Within r2SCAN meta-GGA, TaZr₂W₂Mo (Amm2, No. 38) is found to have a bulk resistivity at room temperature of 33.2 μΩ·cm.

Within DFT (PBEsol), V₂MoCr (F4̄3m, No. 216) ((001)-plane biaxial strain: +3%) is found to have a mean atomic volume of 13.5 Å³ per atom.

Ti2RhPtGa2 (P-6m2) was studied in DFT-LDA, where its density of states within about 0.2 eV of the Fermi energy equals 0.541 states/eV per atom.

Within r2SCAN meta-GGA, Sr2Co3Ge (R-3m) (remark: doubtful: it relaxed to a cell whose proportions differ from the given one's by over 8%) is found to have a magnetic moment per atom of 0.75 Bohr magnetons per atom.

Experimentally, BN (phase not stated) has a band gap of 6.4 eV (300 K, indirect). Within DD-r2SCANH, w-BN (P63mc) is found to have a calculated band gap E_g of 7.42 eV.

Within PET-MAD-S 1.6 (machine-learned potential), Zn₄SSeTe₂ (P3m1, No. 156) is found to have a VRH shear modulus G of 27.64 GPa, an E_Hill of 71.10 GPa, an elastic modulus C11 of 92.63 GPa, an elastic modulus C12 of 39.38 GPa, an elastic modulus C13 of 31.37 GPa and an elastic modulus C33 of 109.4 GPa.

Within r2SCAN meta-GGA, Ag2In4Ni2BiSb3 (C2) (remark: doubtful: the cell and its end members may not have kept one structure) is found to have an enthalpy of mixing ΔH_mix from the F222 end members AgIn₂NiBi₂ and AgIn₂NiSb₂ of -9.415 meV/atom.

Within CHGNet 0.3.0 (machine-learned potential), MnP-type vanadium(II) sulfide ((001)-plane biaxial strain: -0.5%) is found to have a frequency of the lowest Γ-point optical mode (negative values denote imaginary frequencies) of 118.4 1/cm.

Within r2SCAN meta-GGA, FeCo₂PtN (P4/mmm, No. 123) is found to have a density of 11.51 g/cm3, an average nearest-neighbor distance of 2.052 Å, a length of lattice vector a of 3.765 Å, a c lattice constant of 3.898 Å and an average distance from the Pt site to its 12 nearest neighbors of 2.694 Å.

Pd₃Au (Cmmm, No. 65) was studied in r2SCAN meta-GGA, where its density equals 13.77 g/cm3, its average nearest-neighbor distance equals 2.791 Å, its length of lattice vector a equals 5.582 Å, its lattice constant b equals 7.976 Å, its c lattice constant equals 2.796 Å and its average distance from the Pd site to its 12 nearest neighbors equals 2.802 Å.

Within HSE06 hybrid DFT, ordered BaSe₀.₂₅Te₀.₇₅ (Pmmm, No. 47) is found to have a calculated smallest direct gap of 2.361 eV and a hole effective mass (harmonic mean over directions) of 0.426 mₑ.

Ta₂Nb₄CN₂ (C2, No. 5) was studied in HSE12s, where its calculated band gap E_g equals 0.00 eV.